crystal	symmetry	case	method	remark	result
cubic TiN	Fm-3m	cleavage along the (211) plane, interlayer spacing 0.86 Å at the cut, mixed Ti/N termination on both faces	DFT (r2SCAN)	r2SCAN probably overstates the clean faces' magnetism	rigid decohesion energy at an opening of 0.15 Å 0.229 J m-2; rigid decohesion energy at an opening of 0.3 Å 0.788 J m-2; rigid decohesion energy at an opening of 0.45 Å 1.525 J m-2; rigid decohesion energy at an opening of 0.6 Å 2.331 J m-2; rigid decohesion energy at an opening of 0.8 Å 3.388 J m-2; rigid decohesion energy at an opening of 1.05 Å 4.554 J m-2
HfF4(100) plus one HfF4 unit	-	reaction Hf* + 4 F* + 2 Al(CH3)3(g) → HfF2(CH3)2(g) + 2 AlF(CH3)2(g) at the added Hf atom (originally bonded to 6 F), 1.52 nm² slab cell	rev-vdW-DF2//r2SCAN+rVV10	r2SCAN+rVV10 missed its lab check on which materials etch	overall reaction energy per removed atom 1.75 eV